Computed values

| Compound | System | Theory | Remark | Removal energy at the easiest site found, with any ligands taken from the surface [eV] |
|---|---|---|---|---|
| initially bare 4H-SiC(11-20) slab + 29.8 O nm⁻² | removal of one surface atom as SiO(g), A = 1.07 nm² per surface cell | r2SCAN+rVV10 | not checked against measurements; a rebuilt layer, which a real surface needn't reach; an upper bound | 6.17 |
| mixed H/Br-terminated Ge(100)-(2×1), made from the one-H-per-dimer-atom surface by replacing 4.7 H per nm² with Br | removal of one surface atom as GeBr4(g), A = 1.28 nm² per surface cell | r2SCAN+rVV10 | not checked against measurements; an upper bound | 5.11 |